the reaction CH3I* → CH3* + I* on Mo(111) by rev-vdW-DF2 → dTS(C-I), breaking bond 2.38 angstrom, imaginary frequency of the transition state (magnitude, rigid slab) 104 1/cm, total net Bader charge of the adsorbed species in the TS geometry -0.25 e, ZPE difference between transition state and initial state -0.04 eV
CH3CH2I* → C2H5* + I* on Co(0001) by rev-vdW-DF2 (remark: the barrier may be too low, as DFT didn't follow the whole path) → dTS(C-I), breaking bond 2.95 angstrom, imaginary frequency of the transition state (magnitude, rigid slab) 49 1/cm, total net Bader charge of the adsorbed species in the TS geometry -0.14 e, ZPE difference between transition state and initial state -0.12 eV
the reaction CH3I* → CH3* + I* on W(110) by rev-vdW-DF2 → dTS(C-I), breaking bond 2.64 angstrom, imaginary frequency of the transition state (magnitude, rigid slab) 202 1/cm, total net Bader charge of the adsorbed species in the TS geometry -0.33 e, ZPE difference between transition state and initial state -0.06 eV
the reaction CH3I* → CH3* + I* on Si-terminated C49-TiSi2(021) (axes a < c < b) by rev-vdW-DF2 → dTS(C-I), breaking bond 2.72 angstrom, imaginary frequency of the transition state (magnitude, rigid slab) 279 1/cm, total net Bader charge of the adsorbed species in the TS geometry -0.35 e, ZPE difference between transition state and initial state -0.06 eV